Simulation summary

| formula | space group | system | theory | remark | result |
|---|---|---|---|---|---|
| PdAg₄Sn | C2/m | (010) face, thickness t = 8.5 Å | HSE12s | - | mean density of states in a window of roughly ±0.2 eV centred on E_F 0.247 states/eV per atom |
| Cu₃TaS₃Te | R3m | Co_{Cu} defect, site fraction 1/12 | PBEsol+DMFT | - | maximum dynamically screened moment of a d shell in the paramagnetic state 1.874 Bohr magnetons; maximum short-time (τ = 0) d-shell moment 2.009 Bohr magnetons |
| RuIr₃Co | C2/m | (100) face, thickness t = 9.7 Å | r2SCAN | doubtful | surface energy per unit area 2.9 J/m2 |
| Mg₃Sc₄Ru | P4/mmm | (110) face, thickness t = 11.4 Å | PBEsol | - | vacuum work function 3.6 eV |
| NiAu4 | I4/m | (110) surface, 13.4 Å film | PBEsol | - | surface energy per unit area 1.4 J/m2 |
| Ba₂TiSnO₆ | Amm2 | Sr_{Ba} defect, site fraction 1/6 | r2SCAN | - | lattice constant a 8.045 Å; length of lattice vector b 5.774 Å; cell parameter along the c axis 5.801 Å; mean dopant–neighbour distance over the 12 closest atoms 2.849 Å; relative change in volume per atom -1.066 % |
| Al₈PNAs₂Bi₂Sb₂ | Pm | - | PBEsol | - | V/N 25 A^3/atom |
| Ga4BNP4 | Cm | neutral P vacancy (site 1 of 4), 30-atom cell | r2SCAN+D4 | - | total magnetic moment per cell 1 Bohr magnetons; largest single-site spin moment (m_max) 0.173 Bohr magnetons |
| rhombohedral yttrium oxychloride | - | S_{Cl} defect, site fraction 1/8 | HSE06+D3(BJ) | doubtful: it includes the strain energy of another functional's geometry | ΔE_sub 3.3 eV |
| TaW₄S₈Se₂ | Cm | free-standing 2D crystal, 1L | r2SCAN+D3(BJ) | - | formation energy per atom -0.9 eV atom⁻¹ |
| MgCd₃S₂Te₂ | Cm | - | r2SCAN | - | m_e* 0.15 m_0 |
| Ti2Sn3S4Se6 | Cm | sheet, 1 layer | vdW-DF-cx | - | calculated energy gap 0.4 eV |
| Ag₃NO₃Se | R3c | Co_{Ag} defect, site fraction 1/12 | r2SCAN | - | ΔE_sub 0.2 eV |
| SbTe | P3̄m1 | Cd_{Sb} defect (site 1 of 3), site fraction 1/18 | LDA | - | calculated HOMO-LUMO energy gap ΔE_HL 0.000 eV |
| AcSCl | F-43m | (110) surface, 12.3 Å film | HSE06 | - | IP 5.6 eV |
| Ba₃Zr₂TaO₉ | P3̄m1 | F_{O} defect (next to 2 Zr), site fraction 1/18 | r2SCAN | - | ΔE_sub 1.0 eV |
| HfAuIn | P6̄m2 | Cu_{Au} defect, site fraction 1/12 | r2SCAN+rVV10 | - | ΔE_sub 0.5 eV |
| Sn₄S₆SeTe | R3m | neutral Teᵢ defect, 24-atom simulation cell, with respect to the elemental phases | SCAN+rVV10 | doubtful: it includes the strain energy of another functional's geometry | formation enthalpy 1.4 eV |
| Ni₆ZnAl₈ | R3̄ | Cd_{Al} defect (11-fold site), site fraction 1/16 | r2SCAN | - | ΔE_sub 1.6 eV |
| Mg₃Rh₂PdIn₃ | P6̄2m | neutral V_{In} defect, 27-atom simulation cell, with respect to the elemental phases | PBEsol | - | formation enthalpy 1.9 eV |
| Ca₂PtGe₂ | C2/m | neutral Ge_{Pt} defect, supercell of 30 atoms | r2SCAN | - | average outward movement of the atoms coordinating the defect site 0.047 Å; maximum displacement of a host atom from its unrelaxed position 0.084 Å |
| HfTeSe₄ | - | Br_{Se} defect (next to 2 Hf and 1 Te) in a sheet, site fraction 1/24 | optPBE-vdW | doubtful | vacuum work function 4.7 eV |
| SrCuPtGe₂ | I4̄m2 | (100) face, thickness t = 6.4 Å | HISS | - | vacuum work function 3.7 eV |
| rutile SnO2 | P42/mnm | (101) surface, 10.7 Å film | SCAN | doubtful: it includes the strain energy of another functional's geometry | surface energy per unit area 1.8 J/m2 |
| Ga3PAsSb | P1 | neutral P vacancy (site 1 of 2), 24-atom cell | PBEsol | - | calculated HOMO-LUMO energy gap ΔE_HL 0.000 eV |
| SrPdAg | Imma | - | PET-OMat-S (machine-learned potential) | - | bulk modulus 62 GPa |
| Mg₂CdHgTe₄ | P3m1 | (112̄0) face, thickness t = 4.6 Å | HSE06 | - | surface energy per unit area 0.2 J/m2 |
| ordered PdGe₀.₅Si₀.₅ | P4mm | (110) face, thickness t = 19.3 Å | OFR2 | - | vacuum work function 4.6 eV |
| Ba₅InGa₂ | Fmmm | Sn_{Ga} defect, site fraction 1/8 | HSE12s | - | mean density of states in a window of roughly ±0.4 eV centred on E_F 0.944 states/eV per atom |
| LaCu₂InO₄ | P3̄m1 | neutral V_{O} defect (site 2 of 2), supercell of 32 atoms | HSE06 | - | calculated largest E_g near the Fermi energy 1.676 eV; calculated HOMO-LUMO energy gap ΔE_HL 1.676 eV |
| La4Sc | I4/mmm | (101) surface, 7.2 Å film | r2SCAN+SOC | - | vacuum work function 2.8 eV |
| ordered Hg₀.₅Zn₀.₅Se | I4̄2d | (110) face, thickness t = 6.3 Å | HLE16 | - | electron affinity (EA) 5.1 eV |